[r²SCAN] Ir-Au-Sn compound IrAuSn4 (space group P4/mmm): worst-axis resistivity scaling figure of merit ρ_0 × λ = 18.1 ×10⁻¹⁶ Ω m²
[r²SCAN] yttrium iridium silicide (YIrSi) (space group P2_1/c): worst-axis resistivity scaling figure of merit ρ_0 × λ = 59.6 ×10⁻¹⁶ Ω m²
[r²SCAN+rVV10] YbCaPBr (space group R3m): worst-axis resistivity scaling figure of merit ρ_0 × λ = 234 ×10⁻¹⁶ Ω m²
[r²SCAN] Sr-Ga-Al compound SrGa2Al6 (space group P4/mmm): worst-axis resistivity scaling figure of merit ρ_0 × λ = 29.3 ×10⁻¹⁶ Ω m²
[r²SCAN] Pt-Au-Zn compound Pt4AuZn (space group P4/mmm): worst-axis resistivity scaling figure of merit ρ_0 × λ = 13.6 ×10⁻¹⁶ Ω m²
[r²SCAN+rVV10] Tl2Po5 (space group C2/m): worst-axis resistivity scaling figure of merit ρ_0 × λ = 48.2 ×10⁻¹⁶ Ω m²
[r²SCAN] uranium hafnium nitride (UHfN2) (space group R-3m): worst-axis resistivity scaling figure of merit ρ_0 × λ = 17.1 ×10⁻¹⁶ Ω m², current spin polarization = -14 %
[r²SCAN] Y-Mg-Zn compound YMgZn (space group P-62m): worst-axis resistivity scaling figure of merit ρ_0 × λ = 28.6 ×10⁻¹⁶ Ω m²
[r²SCAN+U] CrCoGeO6 (space group P4_2nm): worst-axis resistivity scaling figure of merit ρ_0 × λ = 544 ×10⁻¹⁶ Ω m², current spin polarization = 100 %
[r²SCAN] palladium tin arsenide (Pd3Sn2As) (space group Cmc2_1): worst-axis resistivity scaling figure of merit ρ_0 × λ = 23.5 ×10⁻¹⁶ Ω m²
[r²SCAN] Sr-Rh compound Sr3Rh2 (space group Cmmm): worst-axis resistivity scaling figure of merit ρ_0 × λ = 38.8 ×10⁻¹⁶ Ω m², current spin polarization = -1 %
[r²SCAN] Ti6C2N (space group P4_2/mnm): worst-axis resistivity scaling figure of merit ρ_0 × λ = 14.5 ×10⁻¹⁶ Ω m²